SrCaO2 (P4/mmm), neutral O vacancy (next to 4 Ca and 2 Sr), 32-atom cell by GW (G0W0@r²SCAN) (remark: doubtful) => calculated largest Eg near the Fermi energy 2.461 eV
Cs2AgAuCl2Br4 (I4/mmm), (100) surface, 7.5 Å thick film by HSE06 => VBM depth below vacuum 7.02 eV
IrRh2CoAl4 (R-3m), (11-20) surface, 4.2 Å thick film by PBEsol => surface energy per unit area 2.33 J/m^2
Y2CS (P63/mmc) by HSE06 => E_form -1.48 eV per atom
ordered In0.75Ga0.25Se0.75S0.25 (Pm) by SevenNet-l3i5+D3(BJ) (machine-learned potential) => bulk modulus K 29 GPa
TaNb2WS8 (Pmm2), chlorine dopant on a sulfur site (ClS) (next to 1 Nb and 2 Ta), substitution level 1/16 by r²SCAN+D3(BJ) => a 3.287 Å, b lattice parameter 12.28 Å, c 5.704 Å, ⟨d⟩ from the doped site to its 3 NNs 2.573 Å, ΔV/V (per-atom volumes) 0.052 %
La3Y3ScSe8 (R-3m), neutral La vacancy, 30-atom cell by BEEF-vdW => N(E) within ~0.4 eV of EF 0.512 states/eV per atom
MgGeNb2O8 (Cm), molybdenum dopant on a niobium site (MoNb) (site 2 of 2), substitution level 1/8 by r²SCANh (remark: doubtful) => calculated largest Eg near the Fermi energy 2.260 eV
FeSi-type RuGe, tin dopant on a ruthenium site (SnRu), substitution level 1/16 by r²SCAN+rVV10 => M_tot per cell 2 μ_B, maximum site-projected spin moment 0.340 μ_B
CaLaAgTe3 (P21/m), (010) surface, 6.5 Å thick film by HSE06 => conduction band minimum below the vacuum level 3.61 eV
Ca2Pt3AlGe4 (P-4m2), neutral Ge interstitial, 30-atom cell, from the pure elements by HSE06 (remark: doubtful: it includes the strain energy of another functional's geometry) => ΔEf 2.67 eV
Ba4Sn3O10 (I4/mmm), bismuth dopant on a tin site (BiSn) (site 1 of 2), substitution level 1/6 by AM05 (remark: doubtful) => M_tot per cell 0.264 μ_B, maximum site-projected spin moment 0.046 μ_B
LaPtInGa2 (P4/nmm) by r²SCAN+D3(BJ) => E_form -0.88 eV per atom
Hf2ZrSe6 (C2/m), 2D sheet, 1 layer thick by r²SCAN+D3(BJ) => mean nearest-neighbour distance 2.668 Å, vertical height h between the lowest and highest atoms 3.128 Å, a 3.768 Å, b lattice parameter 19.56 Å
Pu2Pt (Pnma) by r2SCAN => net magnetic moment μ 3.86 μB per atom
LaFe3B4O12 (R32) by PBEsol+SOC (remark: not the ground state) => maximum site-projected spin moment 4.055 μ_B, largest single-atom μ_orb (magnitude) 0.018 μ_B
NaIrS2 (P-3m1), (11-20) surface, 9.1 Å thick film by HISS => calculated minimum direct energy gap 1.728 eV
IrFe6Ru2 (Immm) by PET-OMat-S (machine-learned potential) => bulk modulus K 144 GPa
Ba3Ga2 (P4/mbm) by PBEsol => N(E) within ~0.4 eV of EF 1.238 states/eV per atom
Sr2NiGe (R3m), (11-20) surface, 6.3 Å film by PBEsol => surface energy per unit area 0.75 J/m^2
Nb5S2 (I4/mmm), (110) surface, 9.5 Å thick film by r2SCAN => calculated E_gap 0.00 eV
Ta5W4Pt (P4/mmm), (110) surface, 9.1 Å film by PBEsol => WF 4.80 eV
MgHfZn, (100)-oriented film, thickness: approx. 8 Å by HSE06 (remark: doubtful: this k-mesh is coarse for a metal) => WF 3.50 eV
Y2AuAg3 (P4mm) by r2SCAN => N(E) within ~0.2 eV of EF 0.372 states/eV per atom